DFT (PBEsol) run on Cu₃Nb₄ in P6/mmm (remark: without LO-TO splitting) finished: highest Γ-point phonon frequency = 294 1/cm
PET-MAD-S 1.6 (machine-learned potential) run on Cu₄Ga₄SSeTe₆ in Pm (remark: without LO-TO splitting) finished: highest Γ-point phonon frequency = 258 1/cm